formula	space group	system	method	remark	result
gas-phase reaction GaMe2(CH2Ph) → GaMe2 + CH2Ph	-	-	a collision-limit estimate on PBE0-D3(BJ)	not checked against measurements	upper-limit estimate of log10(k$_{∞}$ / s⁻¹) at T = 200 °C -9.1; upper-limit estimate of log10(k$_{∞}$ / s⁻¹) at T = 300 °C -4.1; upper-limit estimate of log10(k$_{∞}$ / s⁻¹) at T = 400 °C -0.6
fluorinated monoclinic ZrO2(001), with 7.5 bridging F per nm²	-	recoil ejection of F from the surface, 8.43 eV primary knock-on atom F in the topmost position, 2 F–Zr bonds to the slab, directed along the normal toward vacuum, 1.07 nm² cell, 0 K, one simulation	r2SCAN molecular dynamics	the fragment may still share charge with the slab where its flight was stopped	normal kinetic energy of the F atom at 56.61 fs 2.09 eV
SiO$_{2}$ on (001)-oriented Si$_{0.75}$Ge$_{0.25}$ strained to match the silicon lattice	-	Si atom (bonded to 1 O at 1.66 Å, 1 Ge at 2.32 Å and 2 Si at 2.33 to 2.60 Å; 1.4 Å from the defect's centre; 0.9 Å into the Si0.75Ge0.25 from the interface) at an O vacancy (charge 0; 0.3 Å into the Si0.75Ge0.25 from the interface) in a stack	r2SCAN ΔSCF on HSE06 geometries	atoms' shifts narrowly missed their lab check; one small model of the interface; the alloy is an ordered stand-in; the frozen core made Si's shifts 12% too large in test molecules	Si 2p binding energy shift with respect to the same atom without the defect -0.61 eV
hexagonal lanthana	P$\bar{3}$m1, no. 164	O-site vacancy, 6-fold La-coordinated O site, mean distance 2.73 Å, total magnetic moment 0 μB for q = +2 and 1 μB for q = +1, metastable configuration for q = +2	DD-r2SCAN	the host also self-traps holes; such values missed their lab check	emission linewidth at 0 K for hole capture by the +1 charge state 0.40 eV
5L-MoS$_{2}$ in the AbA/CaC/AbA/CaC/AbA configuration	-	stacking notation starts at the bottom, capitals mark anions	LDA	not checked against measurements	V_2 − V_1 (mean electrostatic potential at each layer's atoms, layers numbered from the bottom) 94.9 mV; V_3 − V_2 (mean electrostatic potential at each layer's atoms, layers numbered from the bottom) -78.8 mV; V_4 − V_3 (mean electrostatic potential at each layer's atoms, layers numbered from the bottom) 78.8 mV; V_5 − V_4 (mean electrostatic potential at each layer's atoms, layers numbered from the bottom) -94.9 mV
gas-phase reaction Sc(SiH3)Cl2 → ScCl2 + SiH3	-	-	a collision-limit estimate on r2SCAN-D4//PBE0-D3(BJ)	not checked against measurements	upper-limit estimate of log10(k$_{∞}$ / s⁻¹) at T = 200 °C -6.8; upper-limit estimate of log10(k$_{∞}$ / s⁻¹) at T = 300 °C -2.6; upper-limit estimate of log10(k$_{∞}$ / s⁻¹) at T = 400 °C 0.3
SiCl$_{4}$ adsorbed on hydroxylated monoclinic HfO$_{2}$($\bar{1}$11), with 2.3 terminal OH, 2.3 bridging OH and 2.3 H$_{2}$O per nm²	-	coverage 0.76 per nm², reacted: split into SiCl3 (on Hf and O) and Cl (unbound), 1 Si-Cl bond opened	r2SCAN+rVV10	not checked against measurements; other products may be lower	reactive adsorption energy relative to the gas-phase molecule (negative = exothermic) -2.53 eV
alpha-quartz SiO2	P3221	C on O's site next to interstitial H, net spin 1 μB at charge 0 and 0 μB at charge -1	r2SCAN	such energies were too low in their lab check	vertical emission energy for radiative electron capture at charge state 0 1.14 eV; vertical excitation energy from the defect level to the CBM, initial charge state -1 3.44 eV; vertical emission energy for recombination of a valence band hole with the defect in charge state -1 3.16 eV; vertical absorption energy for exciting a valence band electron to the defect at charge 0 5.47 eV
AlN (wurtzite), Lu content 4.17% of cation sites	-	zero stress, one Al$_{46}$Lu$_{2}$N$_{48}$ special quasirandom structure (SQS)	r2SCAN+rVV10	this method missed its lab check	thickness-mode electromechanical coupling coefficient kt² 7.7 %
AlFI on the Al/Co-terminated (110) surface of CoAl	-	-	optB88-vdW//rev-vdW-DF2	the same calculation in rev-vdW-DF2 missed its lab check; a bond is so stretched that an adsorbate may be little more than its pieces; some starts fell apart, so it may be short-lived	E$_{f}$ (vs. Al(s), HF(g), HI(g), H$_{2}$(g)) -4.90 eV
5-atom Au cluster on TiN(111) capped by 1 ML O occupying the N sites of the following layer	-	lowest-energy structure found, unreacted with the surface	r2SCAN+rVV10	this method missed its lab check; a larger cell may hold a lower, longer shape; rests on an intact structure that is metastable against reacting with the surface; an idealized termination	−E$_{form}$ per atom of the adsorbed cluster, relative to isolated adatoms (positive = stable) 1.72 eV; reaction energy for cluster(N) → cluster(N−1) + isolated adatom, all adsorbed 2.44 eV; energy required to break up into separate 3- and 2-atom clusters on the surface 1.86 eV
CH$_{3}$C(C)CH* → CH$_{3}$CC* + CH* on Al-terminated γ-TiAl(110)	-	-	rev-vdW-DF2	not checked against measurements	Δ$_{r}$E for separately adsorbed species -0.42 eV